Calculated properties

Calculations on Be2Si2Ti in P4/mmm with r2SCAN meta-GGA yield a G-modulus of 22 GPa and an elastic modulus of 63 GPa.
With r2SCAN meta-GGA, we obtain for BeLuSi in P63/mmc a G-modulus of 93.3 GPa and an elastic modulus of 215 GPa.
With r2SCAN meta-GGA, we obtain for C2LaNi in I41md a G-modulus of 55 GPa and an elastic modulus of 146 GPa.
Calculations on HgLa2Sb4 in P-4m2 with r2SCAN meta-GGA yield a G-modulus of 26 GPa and an elastic modulus of 67 GPa.
With r2SCAN meta-GGA, we obtain for BBeRe in Pnma a G-modulus of 201.2 GPa and an elastic modulus of 495 GPa.
Calculations on Ba2MnO6Rh in Fm-3m with r2SCAN+U yield a G-modulus of 57 GPa and an elastic modulus of 148 GPa.
With r2SCAN meta-GGA, we obtain for OsRuV2 in Fm-3m a G-modulus of 117 GPa and an elastic modulus of 307 GPa.
Calculations on BCrGa in Cmcm with GGA-PBE yield a G-modulus of 104 GPa and an elastic modulus of 262 GPa.
With r2SCAN meta-GGA, we obtain for CaYb2Mg3Si3 in Amm2 a G-modulus of 48.9 GPa and an elastic modulus of 114 GPa.
Calculations on Cd2HgTe4Tl2 in C2/c with r2SCAN+rVV10 yield a G-modulus of 13 GPa and an elastic modulus of 33.6 GPa.
With r2SCAN meta-GGA, we obtain for ordered BaMg0.5Zn0.5Ge in P-4m2 a G-modulus of 24 GPa and an elastic modulus of 59 GPa.
Calculations on AgAuCd2 in Fm-3m with r2SCAN meta-GGA yield a G-modulus of 18 GPa and an elastic modulus of 50 GPa.